Calculated properties

Compound	Symmetry	System	Functional	Remark	Result
monoclinic Ga2O3	-	(Cl_O + Fe_Ga) complex, charge +1, spin 5/2, on the O site with 3 Ga at a mean 1.91 Å and the Ga site with 6 O at a mean 2.00 Å, about C1 symmetry, nucleus: O with 2 Ga at 1.84 to 1.85 Å and 1 Fe at 1.93 Å, 1.93 Å from the atom with the most spin	DFT-HSE06	-	integrated p spin density inside the atomic PAW sphere 0.100 electrons
cubic Y2O3	Ia-3	(Al_Y + V_O) complex, charge +1, spin 1/2, on the Y site with 6 O at a mean 2.28 Å, about C1 symmetry, nucleus: O with 1 Al at 1.88 Å and 3 Y at 2.39 to 2.55 Å, 4.38 Å from the atom with the most spin	DFT-HSE06	-	integrated p spin density inside the atomic PAW sphere 0.007 electrons
zinc-blende BN	-	(C_B + H_i) complex, charge -1, spin 1/2, about Cs symmetry, nucleus: N with 3 B at 1.48 to 1.49 Å, 1.96 Å from the atom with the most spin	DFT-HSE06	this charge is never the stable one	integrated p spin density inside the atomic PAW sphere 0.180 electrons
wurtzite AlN	P63mc	Be on Al's site next to Zn on Al's site, charge -1, spin 1/2, about Cs symmetry, nucleus: Be with 4 N at 1.80 to 1.84 Å, part of the defect, 1.81 Å from the atom with the most spin	DFT-HSE06	-	integrated p spin density inside the atomic PAW sphere -0.005 electrons
GaN	-	(As_N + Ca_Ga) complex, charge 0, spin 1/2, about C3v symmetry, nucleus: N with 3 Ga at 1.88 to 1.91 Å and 1 Ca at 2.19 Å, 3.52 Å from the atom with the most spin, mean of 3 alike	DFT-HSE06	-	integrated p spin density inside the atomic PAW sphere 0.013 electrons
ZrHfO4	Pc	(Al_Zr + N_O) complex, polar orthorhombic phase, Hf and Zr in alternate (001) planes, charge +3, spin 1/2, on the O site with 1 Hf and 2 Zr at a mean 2.11 Å, about C1 symmetry, nucleus: O with 1 N at 1.35 Å and 2 Hf at 2.22 to 2.30 Å, 1.35 Å from the atom with the most spin	DFT-HSE06	-	integrated p spin density inside the atomic PAW sphere 0.087 electrons
MgO	-	(B_Mg + Sc_Mg) complex, charge -1, spin 1/2, about Cs symmetry, nucleus: O with 1 B at 1.37 Å and 5 Mg at 2.05 to 2.41 Å, 1.37 Å from the atom with the most spin	DFT-HSE06	-	integrated p spin density inside the atomic PAW sphere 0.047 electrons
monoclinic HfO2	P2_1/c	(S_O + Sn_Hf) complex, charge -1, spin 1/2, on the O site with 3 Hf at a mean 2.08 Å, about C1 symmetry, nucleus: O with 3 Hf at 2.11 to 2.19 Å, 2.46 Å from the atom with the most spin	DFT-HSE06	this charge is never the stable one	integrated p spin density inside the atomic PAW sphere 0.020 electrons
α-quartz GeO2	-	(F_O + Si_Ge) complex, charge 0, spin 1/2, about C1 symmetry, nucleus: O with 2 Ge at 1.74 to 1.78 Å, 1.78 Å from the atom with the most spin	DFT-HSE06	this charge is never the stable one	integrated p spin density inside the atomic PAW sphere 0.102 electrons
α-quartz SiO2	P3221	As on Si's site next to Hf on Si's site, charge 0, spin 1/2, about C1 symmetry, nucleus: O with 1 As at 1.72 Å and 1 Hf at 1.97 Å, 1.72 Å from the atom with the most spin	DFT-HSE06	this charge is never the stable one	integrated p spin density inside the atomic PAW sphere 0.021 electrons
theta-Al2O3	-	(N_O + V_Al) complex, charge +3, spin 1/2, on the Al site with 4 O at a mean 1.77 Å and the O site with 3 Al at a mean 1.83 Å, about Cs symmetry, nucleus: N with 3 O at 1.32 to 1.34 Å, part of the defect and with the most spin	DFT-HSE06	-	integrated p spin density inside the atomic PAW sphere 0.355 electrons
tetragonal SrTiO3	I4/mcm	Mn on Ti's site, charge -1, spin 2, about C1 symmetry, nucleus: O with 1 Ti at 1.93 Å, 1 Mn at 1.95 Å and 4 Sr at 2.62 to 2.87 Å, 1.95 Å from the atom with the most spin	DFT-HSE06	some of the distortion may be the host's own	integrated p spin density inside the atomic PAW sphere 0.005 electrons
monoclinic ZrO2	P21/c	Mg on Zr's site next to Ta on Zr's site, charge 0, spin 1/2, about C1 symmetry, nucleus: O with 3 Zr at 2.06 to 2.22 Å, 2.64 Å from the atom with the most spin	DFT-HSE06	this charge is never the stable one	integrated p spin density inside the atomic PAW sphere 0.055 electrons
ZnO	-	Rh_Zn center, charge +2, spin 1/2, about Cs symmetry, nucleus: O with 1 Rh at 1.93 Å and 3 Zn at 2.00 to 2.09 Å, 1.93 Å from the atom with the most spin, mean of 2 alike	DFT-HSE06	-	integrated p spin density inside the atomic PAW sphere 0.105 electrons
bixbyite In2O3	-	(Ti_In + Zn_In) complex, charge +1, spin 1/2, on the In site with 6 O at a mean 2.19 Å and the In site with 6 O at a mean 2.19 Å, about C1 symmetry, nucleus: O with 3 In at 2.16 to 2.26 Å, with the most spin	DFT-HSE06	a lower, rearranged state exists	integrated p spin density inside the atomic PAW sphere 0.669 electrons
HfSiO4	I4_1/amd	(N_O + Si_Hf) complex, charge -2, spin 1/2, about C1 symmetry, nucleus: O with 1 Si at 1.59 Å and 1 Hf at 2.07 Å, 2.81 Å from the atom with the most spin	DFT-HSE06	-	integrated p spin density inside the atomic PAW sphere 0.018 electrons
zircon-type ZrSiO4	-	V_Si center, charge 0, spin 1, about C1 symmetry, nucleus: O with 1 O at 1.20 Å and 2 Zr at 2.46 to 2.68 Å, 1.2 Å from the atom with the most spin	DFT-HSE06	a lower, rearranged state exists; the state is in doubt	integrated p spin density inside the atomic PAW sphere 0.659 electrons
rutile TiO2	P4_2/mnm	(Mg_Ti + H_i) complex, charge 0, spin 1/2, about C1 symmetry, nucleus: Ti with 6 O at 1.84 to 2.09 Å, 2.09 Å from the atom with the most spin	DFT-HSE06	this charge is never the stable one	integrated p spin density inside the atomic PAW sphere -0.003 electrons; d-orbital spin population in the atom's PAW sphere -0.017 electrons
hexagonal La2O3	P-3m1	(Y_La + O_i) complex, charge -1, spin 1/2, about Cs symmetry, nucleus: O with 1 O at 2.09 Å, 1 Y at 2.17 Å and 2 La at 2.39 Å, part of the defect and with the most spin	DFT-HSE06	this charge is never the stable one	integrated p spin density inside the atomic PAW sphere 0.456 electrons
β-Si3N4	P63/m	Mg on Si's site next to interstitial O, charge -1, spin 1/2, about Cs symmetry, nucleus: O with 1 N at 1.34 Å and 1 Mg at 2.25 Å, part of the defect and with the most spin	DFT-HSE06	-	integrated p spin density inside the atomic PAW sphere 0.504 electrons
sinoite (Si2N2O)	-	(Al_Si + B_Si) complex, charge 0, spin 1, about C1 symmetry, nucleus: N with 1 B at 1.58 Å, 1 Si at 1.77 Å and 1 Al at 1.93 Å, with the most spin	DFT-HSE06	-	integrated p spin density inside the atomic PAW sphere 0.533 electrons